Computed values

Within r2SCAN+rVV10, the reaction Si-CH3 + HCl → Si-Cl + CH4 of one molecule with one Si-CH3 bond in non-crystalline SiC hydrogenated to 42 at.% H (cell formula Si40C44H60) (at one 1.89 Å bond picked as typical, with the attacked Si bonded to 3 C and 1 Si, and the leaving C to 3 H and 1 Si at angles of 107°, 107° and 119° to the bond) (remark: the glass is a bond-switching model) is found to have a theoretical gamma-point energy gap of the simulation cell before exposure to the molecule of 3.24 eV, a theoretical Γ-point band gap of the supercell in the pre-reaction complex of 3.24 eV and a theoretical Eg(Γ) of the product cell of 3.10 eV.